{"formula": "LiAgSe", "sg": "F-43m", "case": "neutral silver vacancy defect, Ag-rich conditions", "xc": "DFT-r2SCAN", "defect formation energy [eV]": 0.32}
{"formula": "CsAlGeO4", "sg": "P21", "case": "neutral O vacancy, O-rich", "xc": "DFT-r2SCAN", "defect formation energy [eV]": 3.67}
{"formula": "Li7NbO6", "sg": "R3", "case": "neutral oxygen vacancy defect, O-rich conditions", "xc": "DFT-r2SCAN", "defect formation energy [eV]": 6.87}
{"formula": "YCoAl", "sg": "Imma", "case": "neutral Y vacancy, Y-rich", "xc": "DFT-r2SCAN", "defect formation energy [eV]": 1.43}
{"formula": "Ca8Au3Si12", "sg": "Amm2", "case": "neutral calcium vacancy defect, Ca-rich conditions", "xc": "DFT-r2SCAN", "defect formation energy [eV]": 3.53}
{"formula": "Zr15Ag2Hg2Sb", "sg": "P42/m", "case": "neutral zirconium vacancy defect, Zr-rich conditions", "xc": "r²SCAN+rVV10", "defect formation energy [eV]": 2.20}
{"formula": "HfNb2C2", "sg": "Immm", "case": "neutral carbon vacancy defect, C-rich conditions", "xc": "DFT-r2SCAN", "defect formation energy [eV]": 2.60}
{"formula": "In2Se", "sg": "P-3m1", "case": "neutral selenium vacancy defect, Se-rich conditions", "xc": "r²SCAN+rVV10", "defect formation energy [eV]": 2.02}
{"formula": "BiSc2O2", "sg": "I4/mmm", "case": "neutral O vacancy, O-rich", "xc": "DFT-r2SCAN", "defect formation energy [eV]": 6.23}
{"formula": "BaPdPt2", "sg": "Cm", "case": "neutral Pd vacancy, Pd-rich", "xc": "DFT-r2SCAN", "defect formation energy [eV]": 0.75}
{"formula": "Zr2Al4C5", "sg": "R-3m", "case": "neutral Al vacancy, Al-rich", "xc": "DFT-r2SCAN", "defect formation energy [eV]": 3.20}
{"formula": "Pt2GaSe6", "sg": "C2/m", "case": "neutral selenium vacancy defect, Se-rich conditions", "xc": "r²SCAN+D4", "defect formation energy [eV]": 0.76}
{"formula": "Ca2PbSnSi2O10", "sg": "P21", "case": "neutral oxygen vacancy defect, O-rich conditions", "xc": "DFT-r2SCAN", "defect formation energy [eV]": 2.39}
{"formula": "Mg4ThN4", "sg": "I4/m", "case": "neutral nitrogen vacancy defect, N-rich conditions", "xc": "DFT-r2SCAN", "defect formation energy [eV]": 2.49}
{"formula": "LiNbO3-type MgTiO3", "case": "neutral oxygen vacancy defect, O-rich conditions", "xc": "DFT-r2SCAN", "defect formation energy [eV]": 6.50}
{"formula": "Ca2WTeO8", "sg": "P2", "case": "neutral oxygen vacancy defect, O-rich conditions", "xc": "DFT-r2SCAN", "defect formation energy [eV]": 2.21}
{"formula": "Ba3SrHf4O12", "sg": "Im-3m", "case": "neutral oxygen vacancy defect, O-rich conditions", "xc": "DFT-r2SCAN", "defect formation energy [eV]": 7.09}
{"formula": "Sr10Fe5WMo4O30", "sg": "P-1", "case": "neutral oxygen vacancy defect, O-rich conditions", "xc": "r²SCAN+U", "defect formation energy [eV]": 4.19}
{"formula": "Hg2Ta2O7 pyrochlore", "case": "neutral oxygen vacancy defect, O-rich conditions", "xc": "r²SCANh", "defect formation energy [eV]": 1.96}
{"formula": "Ag2MgSiSe3S", "sg": "Cm", "case": "neutral silver vacancy defect, Ag-rich conditions", "xc": "DFT-r2SCAN", "defect formation energy [eV]": 0.57}
{"formula": "Y3IrSn2", "sg": "Pnma", "case": "neutral Ir vacancy, Ir-rich", "xc": "DFT-r2SCAN", "defect formation energy [eV]": 1.60}
{"formula": "Ag2Ru2O7", "sg": "Fd-3m", "case": "neutral oxygen vacancy defect, O-rich conditions", "xc": "DFT-r2SCAN", "defect formation energy [eV]": 1.10}
{"formula": "Zr2TeO6", "sg": "P21/c", "case": "neutral oxygen vacancy defect, O-rich conditions", "xc": "DFT-r2SCAN", "defect formation energy [eV]": 2.80}
{"formula": "BaMg2Bi2", "sg": "P-3m1", "case": "neutral magnesium vacancy defect, Mg-rich conditions", "xc": "DFT-r2SCAN", "defect formation energy [eV]": 2.46}